{"formula": "tetragonal Ti₈MnCu₃", "sg": "P4/mmm", "case": "Cd replacing Cu (Cd(Cu)) (site 1 of 2), 1 in every 12 substituted", "xc": "r2SCAN", "electronic density of states near the Fermi level (within about 0.4 eV) [states/eV per atom]": 0.945}
{"formula": "tetragonal HfTi₂C₂N", "sg": "I4mm", "case": "neutral C vacancy defect (Vac(C)) (next to 4 Hf and 2 Ti), cell size N_atoms = 30", "xc": "r2SCAN+SOC", "electronic density of states near the Fermi level (within about 0.4 eV) [states/eV per atom]": 0.262}
{"formula": "orthorhombic Zr₅C₄N", "sg": "Immm", "case": "neutral C vacancy defect (Vac(C)) (site 2 of 2), cell size N_atoms = 30", "xc": "PBEsol", "electronic density of states near the Fermi level (within about 0.4 eV) [states/eV per atom]": 0.211}
{"formula": "cubic Sc₇In", "sg": "Fm3̄m", "xc": "optB88-vdW", "electronic density of states near the Fermi level (within about 0.4 eV) [states/eV per atom]": 1.634}